r2SCAN+U gives VScNaF6 (P42nm) a ⟨V_Bader⟩(Na) of 7.7 Å³, a ⟨V_Bader⟩(Sc) of 8.2 Å³, a ⟨V_Bader⟩(V) of 10.7 Å³ and a ⟨V_Bader⟩(F) of 15.2 Å³.